At the r²SCAN+rVV10 level, Hf(NMe2)4 adsorbed on 4H-SiC(0001), with one OH on each top Si atom (intact molecule, surface coverage 1.02 nm^-2) (remark: an idealized termination; at best metastable, as a reacted form is lower in r2SCAN+rVV10) shows a distortion energy of the surface on adsorption of 0.40 eV, a deformation energy of the adsorbate of 0.69 eV, an interaction energy between the distorted adsorbate and distorted surface of -1.91 eV and a non-local dispersion part of the adsorption energy of -0.86 eV. At the r²SCAN+rVV10 level, MeSO3H adsorbed on bare Ru(0001) (intact molecule, surface coverage 0.99 nm^-2) (remark: at best metastable, as a reacted form is lower in r2SCAN+rVV10) shows a distortion energy of the surface on adsorption of 0.07 eV, a deformation energy of the adsorbate of 0.22 eV, an interaction energy between the distorted adsorbate and distorted surface of -1.43 eV and a non-local dispersion part of the adsorption energy of -0.44 eV. According to r²SCAN+rVV10, GeCl4 adsorbed on the hydroxylated α-Al2O3 (0001) surface (15.3 bridging OH nm⁻²) (intact molecule, surface coverage 0.73 nm^-2) has a distortion energy of the surface on adsorption of 0.00 eV, a deformation energy of the adsorbate of 0.01 eV, an interaction energy between the distorted adsorbate and distorted surface of -0.50 eV, a non-local dispersion part of the adsorption energy of -0.31 eV, a zero-point energy change upon adsorption (ΔZPE) of 0.01 eV and a highest harmonic ν̃ of the adsorbate of 451 1/cm. At the r²SCAN+rVV10 level, F2 on 1L h-BN, free-standing (intact molecule, surface coverage 0.74 nm^-2) (remark: at best metastable, as a reacted form is lower in r2SCAN+rVV10) shows a distortion energy of the surface on adsorption of 0.02 eV, a deformation energy of the adsorbate of 0.20 eV, an interaction energy between the distorted adsorbate and distorted surface of -0.49 eV, a non-local dispersion part of the adsorption energy of -0.07 eV, a zero-point energy change upon adsorption (ΔZPE) of 0.01 eV and a highest harmonic ν̃ of the adsorbate of 597 1/cm. According to r²SCAN+rVV10, trimethylaluminum (TMA) adsorbed on clean Rh(111) (intact molecule, surface coverage 1.01 nm^-2) has a distortion energy of the surface on adsorption of 0.35 eV, a deformation energy of the adsorbate of 3.35 eV, an interaction energy between the distorted adsorbate and distorted surface of -6.31 eV and a non-local dispersion part of the adsorption energy of -0.58 eV. At the r²SCAN+rVV10 level, adsorbed SiF2 on bare Mo(110) (intact molecule, surface coverage 0.89 nm^-2) shows a distortion energy of the surface on adsorption of 0.07 eV, a deformation energy of the adsorbate of 0.08 eV, an interaction energy between the distorted adsorbate and distorted surface of -3.04 eV, a non-local dispersion part of the adsorption energy of -0.25 eV, a zero-point energy change upon adsorption (ΔZPE) of 0.04 eV and a highest harmonic ν̃ of the adsorbate of 882 1/cm. At the r²SCAN+rVV10 level, H adatom on a bare TaC(100) slab (surface concentration 0.78E14 cm-2) shows a distortion energy of the surface on adsorption of 0.37 eV, an interaction energy between the distorted adsorbate and distorted surface of -2.85 eV, a non-local dispersion part of the adsorption energy of -0.01 eV, a zero-point energy change upon adsorption (ΔZPE) of 0.17 eV and a highest harmonic ν̃ of the adsorbate of 1707 1/cm. According to r²SCAN+rVV10, SiCl4/α-cristobalite SiO2(101) with 4.9 NH2 nm⁻² (intact molecule, surface coverage 0.61 nm^-2) (remark: the surface is metastable, as it has a lower form) has a distortion energy of the surface on adsorption of 0.45 eV, a deformation energy of the adsorbate of 1.42 eV, an interaction energy between the distorted adsorbate and distorted surface of -2.40 eV, a non-local dispersion part of the adsorption energy of -0.34 eV, a zero-point energy change upon adsorption (ΔZPE) of 0.01 eV and a highest harmonic ν̃ of the adsorbate of 534 1/cm.